Computed values

| formula | symmetry | system | method | remark | result |
|---|---|---|---|---|---|
| MgPd₄Zn₂Ga | Cmmm, orthorhombic | at a pressure of 16 GPa | r2SCAN | - | density of states within about 0.4 eV of the Fermi energy 0.270 states/eV per atom |
| Zr₃Au₃Zn₃Al₂Ga | P-1, triclinic | - | r2SCAN | - | density of states within about 0.4 eV of the Fermi energy 0.468 states/eV per atom |
| Ti2ZrMoS8 | P2/m | on the lattice of Ti2ZrMoSe8 | rVV10 | - | density of states within about 0.4 eV of the Fermi energy 0.360 states/eV per atom; spin polarization ratio near the Fermi energy 41.08 %; highest spin magnetic moment among all atomic sites 1.364 Bohr magnetons |
| Sr₄Au₂O | P2₁/m, monoclinic | - | r2SCAN | - | density of states within about 0.4 eV of the Fermi energy 0.456 states/eV per atom |
| Pb4Fe3O8Cl | P4/mmm | - | WC | doubtful: the average over energy may be far from the value at the Fermi level itself, and can even change the other way | density of states within about 0.4 eV of the Fermi energy 0.368 states/eV per atom |
| C₄H₆Te₄ | P2₁/c, monoclinic | - | r²SCAN+rVV10 | - | density of states within about 0.4 eV of the Fermi energy 0.114 states/eV per atom |
| VCrN | P-31m | - | optB86b-vdW | - | density of states within about 0.4 eV of the Fermi energy 0.926 states/eV per atom |
| Hf₄Ag₃AuCu₁₆ | P-43m, cubic | at a pressure of 1.5 GPa | PBEsol | - | density of states within about 0.4 eV of the Fermi energy 0.434 states/eV per atom |
| Zn₂SbTi₃O₈ | R-3m, rhombohedral | +2% (10-10) biaxial strain, out-of-plane dimension fixed | PBEsol | - | density of states within about 0.4 eV of the Fermi energy 0.376 states/eV per atom; E(ε) − E(0) 8.438 meV atom⁻¹; mean in-plane stress σ_∥ (positive = tensile) 4.914 GPa |
| Sc₃Sb₂Te | C2/c, monoclinic | - | PBEsol | doubtful: it relaxed to a cell whose proportions differ from the given one's by over 8% | density of states within about 0.4 eV of the Fermi energy 0.432 states/eV per atom; energy per atom referenced to the Immm atomic arrangement -0.187 meV atom⁻¹ |
| NaBa3Ta2O9 | P-3m1 | +1.8% shear strain between [1-100] and [11-20] | PBEsol | - | density of states within about 0.4 eV of the Fermi energy 0.651 states/eV per atom; E(ε) − E(0) 0.861 meV atom⁻¹; σ_shear 1.075 GPa |
| Na₃Ag₃Zn₂NiO₆ | P31m, trigonal | - | r2SCAN | doubtful: the average over energy may be far from the value at the Fermi level itself, and can even change the other way | density of states within about 0.4 eV of the Fermi energy 0.238 states/eV per atom |
| TiCr₂AlC₂ | P6₃/mmc, hexagonal | at a pressure of 5 GPa | OFR2 | - | density of states within about 0.4 eV of the Fermi energy 0.553 states/eV per atom; spin polarization ratio near the Fermi energy 30.52 %; highest spin magnetic moment among all atomic sites 1.084 Bohr magnetons |
| Hf3Cu2AgS8 | R-3m | - | PBEsol | - | density of states within about 0.4 eV of the Fermi energy 0.304 states/eV per atom; G_VRH 21.64 GPa; Hill Young's modulus E_H 60.09 GPa; elastic stiffness constant C11 142.8 GPa; elastic stiffness constant C12 67.59 GPa; elastic stiffness constant C13 64.41 GPa |
| R-phase NiTi | P-3, trigonal | (0001) in-plane biaxial strain of +2% | r2SCAN | - | density of states within about 0.4 eV of the Fermi energy 1.134 states/eV per atom; E(ε) − E(0) 5.421 meV atom⁻¹; mean in-plane stress σ_∥ (positive = tensile) 3.064 GPa |
| Cu2SnTe3 | Cmc21 | -1% biaxial strain in the (001) plane | PBEsol | - | density of states within about 0.4 eV of the Fermi energy 0.329 states/eV per atom; E(ε) − E(0) 1.711 meV atom⁻¹; mean in-plane stress σ_∥ (positive = tensile) -0.937 GPa |
| NbV₂W₉ | Immm, orthorhombic | [010], [001] shear strain component = +3.6% | PBEsol | - | density of states within about 0.4 eV of the Fermi energy 0.450 states/eV per atom; E(ε) − E(0) 7.334 meV atom⁻¹; σ_shear 4.197 GPa |
| ScMn2B6 | Immm | no spin | r2SCAN | - | density of states within about 0.4 eV of the Fermi energy 0.456 states/eV per atom; energy difference ΔE with respect to the ferromagnetically initialised state 134.8 meV per Mn atom |
| Ba₈Cu₃Au₃Zn₂ | Fmm2, orthorhombic | Fmm2 ordering, 100% unlike pairs | PBEsol | - | density of states within about 0.4 eV of the Fermi energy 0.760 states/eV per atom |
| Ni₆SiGe | R-3m, rhombohedral | - | TASK | - | density of states within about 0.4 eV of the Fermi energy 0.643 states/eV per atom |
| Ni₂PdCuIn₈ | P422, tetragonal | - | PBEsol | - | density of states within about 0.4 eV of the Fermi energy 0.453 states/eV per atom; elastic stiffness constant C11 127.2 GPa; elastic stiffness constant C12 73.79 GPa; elastic stiffness constant C13 74.38 GPa; elastic stiffness constant C33 110.6 GPa; isotropic aggregate V_P 3.714 km s⁻¹ |
| HfZrPt₁₂In₂ | I4/mmm, tetragonal | (110) in-plane biaxial strain of +4.5% | mBEEF | - | density of states within about 0.4 eV of the Fermi energy 0.470 states/eV per atom |
| Ba2CoB2O6 | R-3m | +1.2% biaxial strain in the (0001) plane | PBEsol | doubtful: the average over energy may be far from the value at the Fermi level itself, and can even change the other way | density of states within about 0.4 eV of the Fermi energy 0.333 states/eV per atom |
| In₃Ga₃AsSb₅ | Pmm2, orthorhombic | - | PBEsol+SOC | - | density of states within about 0.4 eV of the Fermi energy 0.406 states/eV per atom |
| Ga₃B₄As₄Sb₃ | R3m, rhombohedral | - | PBEsol | - | density of states within about 0.4 eV of the Fermi energy 0.324 states/eV per atom |
| CrPt₂ | I4/mmm, tetragonal | - | LDA | - | density of states within about 0.4 eV of the Fermi energy 0.778 states/eV per atom; highest spin magnetic moment among all atomic sites 1.725 Bohr magnetons |
| Nb₆C₅S | P-31m, trigonal | - | LDA (VWN) | - | density of states within about 0.4 eV of the Fermi energy 0.470 states/eV per atom |
| Hf2Co3Zn | P-3m1 | - | HLE17 | - | density of states within about 0.4 eV of the Fermi energy 0.481 states/eV per atom; spin polarization ratio near the Fermi energy 14.90 %; highest spin magnetic moment among all atomic sites 1.145 Bohr magnetons |
| TiMo₃S₂Te₆ | P3m1, trigonal | at a pressure of 1.5 GPa | r²SCAN+rVV10 | - | density of states within about 0.4 eV of the Fermi energy 0.275 states/eV per atom |
| CrPt₉Ag₂ | P4/mmm, tetragonal | spin-paired calculation | r2SCAN | - | density of states within about 0.4 eV of the Fermi energy 1.118 states/eV per atom; total energy with respect to the ferromagnetically initialized calculation 1126 meV per Cr atom |
| Sc₃Ag₃VTe₈ | R-3m, rhombohedral | at a pressure of 3 GPa | r2SCAN | - | density of states within about 0.4 eV of the Fermi energy 0.327 states/eV per atom; spin polarization ratio near the Fermi energy 42.56 %; highest spin magnetic moment among all atomic sites 1.899 Bohr magnetons |
| W₃ReS₈ | P-6m2, hexagonal | - | r2SCAN | - | density of states within about 0.4 eV of the Fermi energy 0.265 states/eV per atom |